Computed values

According to PET-MAD-S 1.6 (machine-learned potential), a Si_{As} center in As2 Ir2 Sr1 (space group I4/mmm, no. 139) (1 of 10 replaced) has a substitution energy E_sub of -0.61 eV.

According to HSE06, a (100)-oriented surface of C4 Mo1 Ti3 (space group I4/mmm, no. 139) (film thickness 8.6 Å) has a workfunction of 4.00 eV.

At the r2SCAN level, Ag2 Al3 La1 (space group P6/mmm, no. 191) shows a cell length a of 5.602 Å and a c-axis lattice parameter of 4.374 Å.

According to PBEsol, Cl2 H3 Rb5 (space group C2/m, no. 12) (remark: doubtful) has a hole effective mass mh* harmonically averaged over directions of 2.924 m_0.

At the MS1 level, a Vac_{Hg} (q = 0) center (site 1 of 2) in Hg1 S3 Zn2 (space group R3, no. 146) (periodic cell with 24 atoms) shows a computed largest gap near EF of 1.631 eV and a computed highest occupied to lowest unoccupied eigenvalue gap of 0.000 eV.

According to AM05, a Hg_{S} (q = 0) center (next to 3 Hg and 1 Zn) in Hg1 S1 Se2 Zn2 (space group Pm, no. 6) (24-atom supercell, referenced to the pure elements) (remark: doubtful: it includes the strain energy of another functional's geometry) has a ΔEf of 2.02 eV.

At the HSE06 level, a (11-20)-oriented surface of Ga2 In2 P1 Sb3 (space group R-3m, no. 166) (film thickness 7.9 Å) (remark: doubtful) shows a N(E) within ~0.2 eV of EF of 0.239 states/eV per atom.

At the r2SCAN level, a (001)-oriented surface of C2 Rh1 U2 (space group I4/mmm, no. 139) (film thickness 6.2 Å) (remark: doubtful: the cell isn't fully relaxed) shows a workfunction of 3.44 eV.